Calculated properties

Q: What does transition-state theory on PBE0-D3(BJ) give for the gas-phase reaction P(NMe2)3 + NH3 → P(NH2)(NMe2)2 + HNMe2 (remark: not checked against measurements; the barrier from the reactants' complex may be much higher)?
A: The log10 of the rate per molecule in s⁻¹ under 100 Pa of the co-reactant (200 °C) is -18.3, the log10 of the rate per molecule in s⁻¹ under 100 Pa of the co-reactant (300 °C) is -14.7 and the log10 of the rate per molecule in s⁻¹ under 100 Pa of the co-reactant (400 °C) is -12.2.

Q: What does transition-state theory on ωB97M-V//r2SCAN+rVV10 give for the reaction O-H* + GaMe3 → O-GaMe2* + CH4 (GaMe3 = trimethylgallium) on amorphous HfO2 surface bearing 6.7 OH groups per nm² (A = 1.19 nm², P = 10 Pa) (remark: r2SCAN+rVV10 missed its lab check on sticking probabilities; one patch of a glass that a learned potential made)?
A: The Arrhenius activation energy of the reaction from the adsorbed state (250 °C) is 0.65 eV, the log10 of the rate constant of the reaction from the adsorbed state in s⁻¹ (250 °C) is 5.9, the log10 of the reverse rate constant in s⁻¹ (250 °C) is -6.7 and the log10 of the reaction probability per collision (250 °C) is -2.3.

Task: estimate the DD-RSH-CAM result for rhodium substituting for zirconium in ZrO2 [Pca2_1] (remark: the carriers may be the host's own; a charge may not be stable).
Answer: highest stable charge 3 e

Task: estimate the r2SCAN ΔSCF on r2SCAN+rVV10 geometries result for an O atom (in a molecule with no bond to the surface; bonded to C; accepting 2 H bonds from O) of intact adsorbed acetone on α-cristobalite SiO2(101) with 4.9 single silanols per nm² (coverage 0.61 per nm²) (remark: its lab check passed, but had no case like this).
Answer: core-level O 1s binding energy (from the vacuum level of the adsorbate-free surface, calibrated to one measured line) 538.40 eV, core-level O 1s binding-energy shift (relative to the substrate's own line) 0.43 eV, initial-state part of the O 1s shift (relative to the substrate's own line) 0.56 eV and final-state (screening) part of the O 1s shift (relative to the substrate's own line) -0.13 eV

Task: estimate the LAK on r2SCAN geometries result for an O atom (bonded to 1 In, 1 Ga and 1 Zn; to 1 In, 1 Ga and 2 Zn without the defect; 3.94 Å from the defect) at an O vacancy holding one H (charge -1; as H on metal; the missing O was bonded to 2 In and 1 Ga; nearest metals Ga at 1.8 Å, In at 2.2 Å, In at 2.5 Å, Ga at 3.2 Å and In at 3.5 Å) in amorphous InGaZnO4 of low density (5.24 g/cm³) (remark: such values missed their lab check; a learned potential made the glass; metals trap two of the electrons, and in HSE06 such forms are almost never as stable as charge +1; includes a lasting rearrangement of the glass).
Answer: quadrupole coupling C_Q of ¹⁷O 3.58 MHz

Task: estimate the PBEsol ΔSCF on r2SCAN+rVV10 geometries result for a surface Ru atom (bonded to 9 Ru, and to O of the adsorbate; level with the adsorbate-free surface's top heavy atom; one of 3 alike) beside intact adsorbed O2 on pristine ruthenium (0001) substrate (coverage 0.99 × 10¹⁴ cm⁻²) (remark: at best metastable, as a reacted form is lower).
Answer: core-level Ru 3d5/2 binding energy (from the Fermi level, calibrated to one measured line) 279.83 eV and core-level Ru 3d5/2 binding-energy shift (relative to the substrate's own line) -0.16 eV

Task: estimate the r2SCAN+rVV10 result for a single Mo adatom on the Cu(100) surface whose outermost layer is one-quarter Pt (remark: this method missed its lab check on metal adatoms; functionals disagree on its spin; the added element's arrangement is assumed).
Answer: adsorption energy from the free atom (negative if bound) -3.015 eV

Task: estimate the LAK on r2SCAN geometries result for an O atom (bonded to 1 In and 3 Zn; 3.68 Å from the defect) at interstitial H (charge -1; as a hydroxyl; nearest metals Zn at 2.3 Å, In at 2.5 Å, In at 2.8 Å, Zn at 2.8 Å and Ga at 3.1 Å) in amorphous In-Ga-Zn-O (In:Ga:Zn = 1:1:2) (remark: such values missed their lab check; a learned potential made the glass; it may ionize in a larger cell; metals trap two of the electrons, and in HSE06 such forms are almost never as stable as charge +1; includes a lasting rearrangement of the glass; the sign means little, as η is near 1).
Answer: quadrupole coupling C_Q of ¹⁷O 1.54 MHz

Task: estimate the DFT (r2SCAN) result for brittle cleavage along a (100) sheet of Ge solutes occupying Si lattice sites in Si [Fd-3m] (Γ_Ge = 1.69 nm⁻² (1 per 4 primitive 2D cells), cell charge q = 0, cleaved between atomic planes spaced by 1.36 Å).
Answer: rigid separation energy (at a rigid opening of 0.25 Å) 0.277 J/m², rigid separation energy (at a rigid opening of 0.45 Å) 0.809 J/m², rigid separation energy (at a rigid opening of 0.58 Å) 1.231 J/m², rigid separation energy (at a rigid opening of 0.65 Å) 1.460 J/m², rigid separation energy (at a rigid opening of 0.9 Å) 2.240 J/m² and rigid separation energy (at a rigid opening of 1.4 Å) 3.386 J/m²

Q: What does HSE06 on r2SCAN geometries give for an O atom (neighbours In at 2.13 Å (which has 5 O), In at 2.16 Å (5 O), In at 2.28 Å (6 O), In at 2.42 Å (5 O); 2.72 Å from the defect) at an O vacancy (charge 0; the missing O was bonded to 4 In; nearest metals In at 1.9 Å, In at 2.1 Å, In at 2.3 Å, In at 2.3 Å and In at 3.4 Å) in amorphous In-Ga-Zn-O (In:Ga:Zn = 10:1:1) (remark: such values missed their lab check; a learned potential made the glass)?
A: The quadrupole coupling C_Q of ¹⁷O is 1.90 MHz and the field-gradient asymmetry η is 0.79.

Task: estimate the transition-state theory with Eckart tunneling on PW6B95-D3(BJ)//ωB97X-D3(BJ) result for the gas-phase reaction HfCp2Cl2 + Si(OH)2(OSiH3)2 → Hf(OSi(OH)(OSiH3)2)CpCl2 + CpH (second reactant: a molecular model of a geminal silanol; surface modeled: silica) (remark: not checked against measurements).
Answer: log10 of the rate constant in cm³ molecule⁻¹ s⁻¹ (100 °C, high-pressure limit) -23.2, log10 of the rate constant in cm³ molecule⁻¹ s⁻¹ (200 °C, high-pressure limit) -22.1, log10 of the rate constant in cm³ molecule⁻¹ s⁻¹ (300 °C, high-pressure limit) -21.4 and log10 of the rate constant in cm³ molecule⁻¹ s⁻¹ (400 °C, high-pressure limit) -20.8

Task: estimate the PBEsol on rescaled r2SCAN geometries result for a free-standing 0.65 nm thick (0001) film of Os [P63/mmc] (3 atomic layers) (remark: this method missed its lab check on elements' work functions).
Answer: work function 5.33 eV

Task: estimate the r2SCAN+rVV10//rev-vdW-DF2 result for the elementary step Al(C2H5)3* → Al(C2H5)2* + C2H5* on Al3Sc(111) with mixed Al/Sc termination (remark: this method puts whole depositions too far uphill).
Answer: reaction energy (each species adsorbed separately) -0.45 eV

Q: What does optB88-vdW//rev-vdW-DF2 give for the reaction RhCl(PF3)* → RhCl* + PF3* on Al/Rh-terminated RhAl(110) (remark: this method puts whole depositions too far uphill)?
A: The reaction energy (each species adsorbed separately) is 0.31 eV.

Q: What does r2SCAN+rVV10 give for wurtzite AlN with Gd on 41.7% of the cation sites (stress-free, one quasi-random Al28Gd20N48 cell)?
A: The longitudinal sound speed along c at open circuit is 6.36 km/s.

Task: estimate the binary-encounter-Bethe (BEB) theory on Hartree-Fock orbitals with an ωB97M-V threshold result for gaseous Ti(NEtMe)4 (name: tetrakis(ethylmethylamido)titanium) (remark: not checked against measurements; Hartree-Fock's electronic state may differ from DFT's).
Answer: electron-impact ionization rate coefficient (Maxwellian electrons, kT = 2 eV) 1.7e-15 m³/s, electron-impact ionization rate coefficient (Maxwellian electrons, kT = 3 eV) 1.1e-14 m³/s, electron-impact ionization rate coefficient (Maxwellian electrons, kT = 5 eV) 6e-14 m³/s and electron-impact ionization rate coefficient (Maxwellian electrons, kT = 10 eV) 3.1e-13 m³/s

Task: estimate the PBE0-D3(BJ)//ωB97X-D3(BJ) result for the gas-phase protolysis NiCp2 + HCl → NiCpCl + CpH (remark: the same calculation in ωB97M-V missed its lab check on transition metals' reaction enthalpies).
Answer: reaction enthalpy at 298 K 5.9 kJ/mol

Q: What does r2SCAN+rVV10 give for ytterbium-doped zinc blende GaN, 16.7 at.% on the cation sublattice (fully relaxed Ga40Yb8N48 supercell, one special quasi-random structure)?
A: The volume per cation site is 24.28 Å³.

Q: What does optB88-vdW//rev-vdW-DF2 give for the reaction 4/3 AlH3(N(CH3)3)(g) + 2 MoOCl3(g) → Mo(s) + MoO2Cl2(g) + 4/3 AlCl3(g) + 4/3 N(CH3)3(g) + 2 H2(g) (remark: this method missed its lab check, putting depositions too far uphill)?
A: The electronic reaction energy is -3.41 eV, the reaction free energy with each gas at 1 bar (200 °C) is -4.54 eV, the reaction free energy with each gas at 1 bar (300 °C) is -4.76 eV and the reaction free energy with each gas at 1 bar (400 °C) is -4.97 eV.

Task: estimate the r2SCAN+rVV10 result for the reaction P-O + H2 → P-H + H-O of one molecule with one P-O bond in phosphosilicate glass with one P to eight Si (modelled as Si32P4O74) (mean over 3 typical bonds) (remark: barely checked against measurements; the glass is a bond-switching model; probably about 0.2 eV too low, to judge by coupled cluster on molecules; the H passes by way of another atom; at some sites a higher saddle may lie on the way).
Answer: transition-state energy (relative to the free gas and the empty glass) 2.30 eV and activation barrier (from the molecule's lowest state beside the bond) 2.32 eV

Task: estimate the ωB97X-D3(BJ) result for an intermediate of the gas-phase ligand exchange VOCl3 + BH3 → VH(O)Cl2 + BH2Cl (singlet, with both the old and the new bonds).
Answer: V-Cl distance (bond that the reaction breaks) 2.31 Å, V-Cl Mayer bond order (bond that the reaction breaks) 0.66, B-H distance (bond that the reaction breaks) 1.29 Å, B-H Mayer bond order (bond that the reaction breaks) 0.52, V-H distance (bond that the reaction forms) 1.77 Å and V-H Mayer bond order (bond that the reaction forms) 0.42

Q: What does DFT (PBEsol) give for the band of the scissor of NH2 bonded to Al (one mode per cell) at the reacting site after the step N-H* + SiMe3(NMe2) → N-SiMe3* + HNMe2 on AlN(10-10), with one NH2 on each top Al and one H on each top N (0.9 nm² cell) (remark: the product may have lower forms)?
A: The harmonic wavenumber is 1507 cm-1.

Q: What does ωB97M-V//r2SCAN+rVV10 give for the ligand transfer F* + AlCl(CH3)2 → Cl* + AlF(CH3)2, which hands Cl to a top Sc atom (originally bonded to 5 F) on ScF3(100) at its fivefold site (1.62 nm² cell) (remark: not checked against measurements)?
A: The adsorption energy before reaction (negative if bound) is -2.32 eV and the reaction energy (from the separated reactants to the separated products) is -0.23 eV.

Q: What does DFT (r2SCAN) give for an O atom (bonded to 4 In; 3.42 Å from the defect) at interstitial H (charge +1; as a hydroxyl; nearest metals In at 2.6 Å, In at 2.6 Å, In at 2.8 Å, In at 2.8 Å and In at 3.5 Å) in non-crystalline In2O3 (remark: not checked against measurements; a learned potential made the glass; without the cell's charged background, about 0.2 eV higher per unit of positive charge; with the core hole its sign may differ)?
A: The initial-state O 1s binding-energy shift (relative to its element's mean in the defect-free film) is 0.28 eV and the initial-state O 1s binding-energy shift (relative to the same atom without the defect) is 0.26 eV.